According to DFT-r2SCAN, FeSi3 (space group P2_1/m) has a smallest zone-centre mode Grüneisen parameter γi (ω > 50 cm⁻¹) of 0.24, a −∂ln ω/∂ln V of the highest-frequency phonon at Γ of 1.42, a pressure coefficient of the highest zone-center phonon frequency of 4.67 cm⁻¹ per GPa, a maximum zone-center phonon frequency without the nonanalytic correction of 506 cm-1, a dω/dP of the highest Raman-active mode of 4.67 cm⁻¹ per GPa and a bulk modulus under hydrostatic pressure of 154 GPa. At the DFT-r2SCAN level, HfNi2Si3 (space group I4/mmm) shows a smallest zone-centre mode Grüneisen parameter γi (ω > 50 cm⁻¹) of 1.07, a −∂ln ω/∂ln V of the highest-frequency phonon at Γ of 1.72, a pressure coefficient of the highest zone-center phonon frequency of 4.69 cm⁻¹ per GPa, a maximum zone-center phonon frequency without the nonanalytic correction of 482 cm-1, a dω/dP of the highest Raman-active mode of 4.69 cm⁻¹ per GPa and a bulk modulus under hydrostatic pressure of 176 GPa. According to DFT-r2SCAN, ErIrGe2 (space group Immm) has a smallest zone-centre mode Grüneisen parameter γi (ω > 50 cm⁻¹) of 0.60, a −∂ln ω/∂ln V of the highest-frequency phonon at Γ of 2.40, a pressure coefficient of the highest zone-center phonon frequency of 4.74 cm⁻¹ per GPa, a maximum zone-center phonon frequency without the nonanalytic correction of 271 cm-1, a dω/dP of the highest Raman-active mode of 4.74 cm⁻¹ per GPa and a bulk modulus under hydrostatic pressure of 138 GPa. At the DFT-r2SCAN level, Zr4Co7Ge6 (space group Im-3m) shows a smallest zone-centre mode Grüneisen parameter γi (ω > 50 cm⁻¹) of 1.01, a −∂ln ω/∂ln V of the highest-frequency phonon at Γ of 1.76, a pressure coefficient of the highest zone-center phonon frequency of 3.18 cm⁻¹ per GPa, a maximum zone-center phonon frequency without the nonanalytic correction of 296 cm-1, a dω/dP of the highest Raman-active mode of 3.12 cm⁻¹ per GPa and a bulk modulus under hydrostatic pressure of 164 GPa.